r²SCAN+rVV10 run on amorphous HfO₂ with 6.7×10¹⁴ OH/cm², tris(cyclopentadienyl)lanthanum adsorbed on a full inhibitor layer of (dimethylamino)trimethylsilane (bound by SiMe3(NMe2) + H* → SiC3H9* + C2H7N; 2.5 per nm²), less one molecule per cell,, 1.19 nm² cell (remark: one patch of a glass that a learned potential made) finished: shortest distance from the molecule's La to an inhibitor's H = 2.64 Å, vertical distance of the precursor's La above the undisturbed layer's highest heavy atom = -0.3 Å, Q_Bader(adsorbate) = 0.00 e